{"formula": "Al5 Ba1 In1 Sr4", "sg": "P6̄m2", "xc": "r2SCAN", "Ba local moment [μB]": 0.03, "In local moment [μB]": 0.10}
{"formula": "Y4Ir3Au", "sg": "P4/mmm", "xc": "r2SCAN", "yttrium 4d density of states at the Fermi energy per eV per yttrium atom": 0.37, "iridium 5d density of states at the Fermi energy per eV per iridium atom": 0.48, "gold 5d density of states at the Fermi energy per eV per gold atom": 0.095}
{"formula": "Pt5Al", "sg": "Cmmm", "xc": "r2SCAN", "mean interband ε″ (800–2500 nm)": 52}
{"formula": "Al3 Co1 Ni2", "sg": "P4/mmm", "xc": "r2SCAN", "mean Bader effective charge Q_B of Co [e]": -2.11, "mean Bader effective charge Q_B of Ni [e]": -1.83, "mean Bader effective charge Q_B of Al [e]": 1.92}
{"formula": "Rh1 Se4 Ti2", "sg": "C2/m", "xc": "r2SCAN", "interband contribution to ε_2 at 3 eV": 11, "interband contribution to ε_2 at 5 eV": 6.9}
{"formula": "Ba4 Cu5 O14 Pd1 Y2", "sg": "Fmmm", "xc": "r2SCAN+U", "mean atomic volume [Å³/atom]": 13.5}
{"formula": "Ag1 Cl6 K2 Pu1", "sg": "P2₁/c", "xc": "r2SCAN+U", "Pu local moment [μB]": 4.71}
{"formula": "Ir2 Mn1", "sg": "Cm", "xc": "r2SCAN", "stiffness matrix element C44 [GPa]": 138, "stiffness matrix element C55 [GPa]": 140, "stiffness matrix element C66 [GPa]": 115, "stiffness matrix element C15 [GPa]": -26.3, "stiffness matrix element C25 [GPa]": 10.0, "stiffness matrix element C35 [GPa]": 19.5}
{"formula": "Hf2 Pd1 Pt9", "sg": "P4/mmm", "xc": "r2SCAN", "mean atomic volume [Å³/atom]": 15.8}
{"formula": "Ge4 Ni3 Y2", "sg": "Cmce", "xc": "r2SCAN", "spectral extent of optical hyperbolicity [eV]": 0.00, "mean interband ε″ (800–2500 nm)": 40}
{"formula": "PuBr4", "sg": "C2/m", "xc": "r2SCAN+rVV10", "number of electrons in occupied 6d states per Pu atom": 2.2, "number of electrons in occupied 5f states per Pu atom": 5.0, "plutonium 5f band centre (filled states only, valence band top at zero) [eV]": -1.45, "number of electrons in occupied 4p states per Br atom": 5.2, "bromine 4p band centre (filled states only, valence band top at zero) [eV]": -1.80}
{"formula": "HgMo6S8", "sg": "R-3", "xc": "r2SCAN", "interband contribution to ε_2 at 3 eV": 14, "interband contribution to ε_2 at 5 eV": 8.9}
{"formula": "Al1 Ni7", "sg": "Fm3̄m", "xc": "r2SCAN", "formation energy per atom [eV/atom]": -0.19}
{"formula": "Hg3 Li2 Mg1", "sg": "P4/mmm", "xc": "r2SCAN", "DOS at the Fermi level (SOC included) [per eV per atom]": 0.28}
{"formula": "Mg3Cu8In", "sg": "P3m1", "xc": "r2SCAN", "optical dielectric constant (real part, 633 nm)": -14, "ε″(633 nm)": 12}
{"formula": "HoNiGe", "sg": "Pnma", "xc": "r2SCAN", "holmium 5d density of states at the Fermi energy per eV per holmium atom": 0.48, "nickel 3d density of states at the Fermi energy per eV per nickel atom": 0.61, "germanium 4s density of states at the Fermi energy per eV per germanium atom": 0.019, "germanium 4p density of states at the Fermi energy per eV per germanium atom": 0.41}
{"formula": "B1 H1 K1 O9 P2 Sc1", "sg": "P1̄", "xc": "r2SCAN", "V_zz at the K nucleus [×10²¹ V/m²]": 0.96, "K-site field-gradient asymmetry parameter": 0.88, "magnitude of e²qQ/h at the K site [MHz]": 1.39, "highest K NQR frequency [MHz]": 0.782, "V_zz at the Sc nucleus [×10²¹ V/m²]": 1.47, "Sc-site field-gradient asymmetry parameter": 0.27}
{"formula": "Pt1 Se4 U1", "sg": "P2/m", "xc": "r2SCAN+rVV10", "worst-axis ρ_0λ [×10⁻¹⁶ Ω m²]": 129}
{"formula": "NbVW2", "sg": "F-43m", "xc": "r2SCAN", "volume-normalized absorption cross section of a small nanosphere in water (400–700 nm) [μm²/μm³]": 11, "volume-normalized absorption cross section of a small nanosphere in water (700–1350 nm) [μm²/μm³]": 4.8}
{"formula": "Tm4Rh7Ge6", "sg": "Im-3m", "xc": "r2SCAN", "ħω_p [eV]": 2.82, "rms band velocity at the Fermi level [×10⁵ m/s]": 3.27, "ρ·λ [×10⁻¹⁶ Ω m²]": 22.1}
{"formula": "C3 Cs4 O11 Pa1", "sg": "C2/c", "xc": "r2SCAN", "calculated E_gap [eV]": 0.12}
{"formula": "Ac1 Ce2 K3 S6", "sg": "C2/m", "xc": "r2SCAN+rVV10", "formation energy per atom [eV/atom]": -2.16}
{"formula": "Li3PmHo2S6", "sg": "C2/m", "xc": "r2SCAN", "mean Li Bader volume [Å3]": 4.0, "mean Pm Bader volume [Å3]": 17.8, "mean Ho Bader volume [Å3]": 14.9, "mean S Bader volume [Å3]": 31.5}
{"formula": "Cr2 O3", "sg": "R3̄c", "xc": "r2SCAN+U", "effective hole mass parallel to the ab plane [m₀]": 5.4, "effective mass of holes in the c direction [m₀]": 5.2}
{"formula": "Mg5PdAu2", "sg": "Pbam", "xc": "r2SCAN", "interband contribution to ε_2 at 0.5 eV": 113, "interband contribution to ε_2 at 0.75 eV": 67, "interband contribution to ε_2 at 1 eV": 44, "interband contribution to ε_2 at 1.25 eV": 28, "interband contribution to ε_2 at 1.5 eV": 16, "interband contribution to ε_2 at 2 eV": 9.1}
{"formula": "CaCuP4O12", "sg": "C2/c", "xc": "r2SCAN", "m_e* along c [m₀]": 19, "electron effective mass along b [m₀]": 32}
{"formula": "La2Ni4PtSb3", "sg": "P-4m2", "xc": "r2SCAN", "calculated E_gap [eV]": 0.00}
{"formula": "Cl1 La2 Os2", "sg": "P6₃/mmc", "xc": "r2SCAN+rVV10", "wavelength of the reflectance dip [nm]": 470, "R at the reflectance dip [%]": 34}
{"formula": "Cl6 H2 V1", "sg": "C2", "xc": "r2SCAN+U+rVV10", "formation energy per atom [eV/atom]": -0.93}
{"formula": "Ni4 Sn12 Y1", "sg": "Im3̄", "xc": "r2SCAN", "reflectance at 450 nm [%]": 66, "reflectance at 550 nm [%]": 67, "reflectance at 633 nm [%]": 69, "reflectance at 650 nm [%]": 69}
{"formula": "Bi1 Mo1 O8 P1 Rb2", "sg": "Ibca", "xc": "r2SCAN shifted to the HSE06 gap", "direct-transition absorption onset at α = 1 × 10⁴ cm⁻¹ [eV]": 4.91, "calculated absorption onset relative to the band gap [eV]": 0.17, "direct-transition absorption onset at α = 10 × 10⁴ cm⁻¹ [eV]": 4.94, "direct absorption coefficient at 589 nm [per μm]": 0.00, "ideal PCE at 0.5 μm absorber thickness (direct transitions only) [%]": 0.0}
{"formula": "YFe3Ge2", "sg": "C2/m", "xc": "r2SCAN", "yttrium 4d density of states at the Fermi energy per eV per yttrium atom": 0.43, "iron 3d density of states at the Fermi energy per eV per iron atom": 0.37, "germanium 4s density of states at the Fermi energy per eV per germanium atom": 0.018, "germanium 4p density of states at the Fermi energy per eV per germanium atom": 0.21}